According to HSE03, neutral Zr on the Cu site (ZrCu) (site 1 of 3) in rhombohedral Cu9Zr2Y (space group #166) (supercell size: 36 atoms) has a density of states within about 0.4 eV of the Fermi energy of 0.696 states/eV per atom.
According to DFT (PBEsol), tetragonal Zn7CuBa2 (space group #115) (remark: doubtful: it relaxed to a cell whose proportions differ from the given one's by over 8%) has a density of states within about 0.4 eV of the Fermi energy of 0.616 states/eV per atom.
According to hybrid DFT (HSE06), a neutral Ti-on-Te antisite in TiPd9Te2 (space group P4/mmm) (24-atom cell) has a density of states within about 0.4 eV of the Fermi energy of 0.405 states/eV per atom.
According to DFT-LDA, Nb2Ru4LiIn (space group P4/mmm) has a density of states within about 0.4 eV of the Fermi energy of 0.785 states/eV per atom.
At the DFT (PBEsol) level, rhombohedral Bi3In4SbO8 (space group #166) (remark: doubtful) shows a density of states within about 0.4 eV of the Fermi energy of 0.190 states/eV per atom.
According to vdW-DF, Sn substituting for Mo in HfZrMoN3 (space group P63mc) (1 in 8) has a density of states within about 0.4 eV of the Fermi energy of 0.460 states/eV per atom.
At the r2SCAN+rVV10 level, orthorhombic PtFeLaB2 (space group #22) (remark: doubtful: the average over energy may be far from the value at the Fermi level itself, and can even change the other way) shows a density of states within about 0.4 eV of the Fermi energy of 0.432 states/eV per atom.
According to HISS, Pb substituting for Ag in Ba2AgO3 (space group Immm) (11.1% Pb) has a density of states within about 0.4 eV of the Fermi energy of 0.057 states/eV per atom.
According to hybrid DFT (HSE06), Al substituting for Zn in RuRhZnSn (space group F-43m) (1 in 8) has a density of states within about 0.4 eV of the Fermi energy of 0.217 states/eV per atom.
At the optB86b-vdW level, Hf replacing Ta (HfTa) (14-fold site) in orthorhombic Al3Ta5 (space group #69) (1 out of 20) shows a density of states within about 0.4 eV of the Fermi energy of 0.538 states/eV per atom.
At the hybrid DFT (HSE06) level, Cu replacing Mn (CuMn) in orthorhombic Sn4MnMg (space group #69) (1 out of 4) shows a density of states within about 0.4 eV of the Fermi energy of 0.357 states/eV per atom, a spin polarization near the Fermi level of 3.07 %, a total magnetization of the cell of 2.619 μB and a largest atomic spin magnetic moment of 3.843 μB.
At the TM level, Bi substituting for Sn in Mn3Sn (space group P63/mmc) (1 in 6) shows a density of states within about 0.4 eV of the Fermi energy of 0.835 states/eV per atom, a spin polarization near the Fermi level of 11.53 %, a total magnetization of the cell of 30.2 μB and a largest atomic spin magnetic moment of 1.735 μB.